According to r²SCAN, an N vacancy with added OH near the interface of Si3N4 on the polar faces of GaN (1.2 Å into amorphous Si3N4 from interface 1 (Ga face, (0001), of GaN)) (remark: one site in one model; a metastable level in HSE06; the passivant doesn't stay bonded at the defect; the same calculation in HSE06 missed its lab check) has an energy of the +2/+1 transition level relative to the valence-band edge of GaN of 2.09 eV and an energy of the +1/0 transition level relative to the valence-band edge of GaN of 1.41 eV.
At the r²SCAN level, a complex of one nitrogen vacancy and 2 hydrogen atoms near the interface of Al2O3 on GaN(0001) (distance from interface 2 6.2 Å, within GaN, (000-1) N-face in contact with Al2O3) (remark: one site in one model; one charge is only metastable; the same calculation in HSE06 missed its lab check) shows an energy of the +2/+1 transition level relative to the valence-band edge of GaN of -0.58 eV, an energy of the +1/0 transition level relative to the valence-band edge of GaN of 2.72 eV, an energy of the +1/-1 transition level relative to the valence-band edge of GaN of 2.59 eV and an energy of the 0/-1 transition level relative to the valence-band edge of GaN of 2.46 eV.
At the HSE level, an N vacancy with added S near the interface of SiO2 on the polar faces of GaN (distance from interface 1 1.3 Å, within GaN, (0001) Ga-face in contact with SiO2) (remark: one site in one model; the defect moves or rebonds away from this site; this method missed its lab check) shows an energy of the +1/0 transition level relative to the valence-band edge of GaN of 3.14 eV.